Calculated properties

Within PBEsol on rescaled r2SCAN geometries, an isolated [110] wire in vacuum, 0.43 nm in diameter, of Mo3Si (trimolybdenum silicide) (space group Pm-3n) (periodic Mo5Si2 cell of 7 atoms, current parallel to the wire, at 300 K) (remark: not checked against measurements; functionals differ widely on its moments; gapped, so only thermal carriers conduct and the value is very unsure) is found to have a ballistic conductance Gb of 0.000 G₀, a specific ballistic conductance Gb/A of 0.000 ×10¹⁵ S/m², a specific ballistic conductance (G/A) divided by its bulk value of 0.000 and a fraction of bulk conductivity at the same constant scattering time of 0.000. Within RPBE on rescaled r2SCAN geometries, an isolated [10-10] wire in vacuum, 0.78 nm in diameter, of Ti (titanium) (space group P63/mmc) (temperature 300 K, axial current flow, 14 atoms in the 1D unit cell) (remark: not checked against measurements; partly reconstructed from the ideal cut; a lower magnetic state may have been missed; functionals differ widely on its moments) is found to have a ballistic Landauer conductance at μ − EF = -0.2 eV of 7.35 G₀, a ballistic Landauer conductance at μ − EF = -0.1 eV of 5.26 G₀, a ballistic Landauer conductance at μ − EF = +0.1 eV of 6.16 G₀ and a ballistic Landauer conductance at μ − EF = +0.2 eV of 6.01 G₀. Within PBEsol + non-self-consistent spin-orbit coupling on rescaled r2SCAN geometries, an isolated [001] wire in vacuum, 0.84 nm in diameter, of RhSi (rhodium silicide) (space group Pnma) (periodic Rh13Si13 cell of 26 atoms, current parallel to the wire, at 300 K) (remark: not checked against measurements; partly reconstructed from the ideal cut) is found to have a ballistic conductance Gb of 3.65 G₀, a specific ballistic conductance Gb/A of 0.512 ×10¹⁵ S/m², a specific ballistic conductance (G/A) divided by its bulk value of 2.17 and a fraction of bulk conductivity at the same constant scattering time of 1.61. Within PBEsol + non-self-consistent spin-orbit coupling on rescaled r2SCAN geometries, an isolated [110] wire in vacuum, 0.86 nm in diameter, of Nb3Al (triniobium aluminide) (space group Pm-3n) (periodic Al6Nb18 cell of 24 atoms, current parallel to the wire, at 300 K) (remark: not checked against measurements; functionals differ widely on its moments; run without spin, though it may be magnetic) is found to have a ballistic Landauer conductance at μ − EF = -0.2 eV of 1.44 G₀, a ballistic Landauer conductance at μ − EF = -0.1 eV of 1.29 G₀, a ballistic Landauer conductance at μ − EF = +0.1 eV of 1.18 G₀ and a ballistic Landauer conductance at μ − EF = +0.2 eV of 0.801 G₀.